r2SCAN+rVV10 gives the reaction SbH3(g) → SbH2* + H* (dissociative adsorption; SbH2 goes to the Ge atom and H to the Sn atom) at the two atoms of one dimer (bare Ge and bare Sn) on unpassivated, adsorbate-free Ge(001) surface, 2×1 (2.56 nm² cell) a TS distance between the Sb and Ge atoms that become bonded of 2.65 angstrom, a TS distance between the H and Sn atoms that become bonded of 2.18 angstrom, a R(Sb-H) in the transition-state geometry, bond broken of 1.90 angstrom and a lower bound on the imaginary vibrational wavenumber of the transition state of 705 1/cm.